Calculated properties

Crystal, Symmetry, Case, Functional, Remark, Highest optical phonon frequency at Γ [cm^-1]
cubic ytterbium dodecaboride, "Fm3̄m, cubic", -, PBEsol+D3(BJ)-ATM, without LO-TO splitting, 1075
hexagonal CNaO₅Pu, "P6₃/mmc, hexagonal", -, MACE-MPA-0 (machine-learned potential), without LO-TO splitting, 1419
triclinic C₃₂H₃₄N₂O₂Te₂, "P1̄, triclinic", -, rVV10, without LO-TO splitting, 3127
tetragonal copper indium aluminum telluride (CuIn₄AlTe₈), "P4̄2m, tetragonal", -, PET-OMat-S (machine-learned potential), without LO-TO splitting, 302
tin(IV) sulfide, -, "sheet, in-plane strain: +1.2%, biaxial", PET-OMAD-S (machine-learned potential), without LO-TO splitting, 343
trigonal BaCa₂CuO₈SiSn, "P3, trigonal", -, MACE-MPA-0 (machine-learned potential), without LO-TO splitting, 869
rhombohedral C₄Hf₅O, "R3̄m, rhombohedral", -, MACE-MPA-0 (machine-learned potential), without LO-TO splitting, 654
trigonal lithium zirconium bromide (Li₂ZrBr₆), "P3̄1m, trigonal", -, rev-vdW-DF2, without LO-TO splitting, 292